DFT results

## MgAl2CGe (P3m1), +1.2% uniaxial deformation along [0001]
PET-OMat-S (machine-learned potential) results
energy relative to the unstrained cell: 0.448 meV/atom
uniaxial stress, positive in tension: 0.813 GPa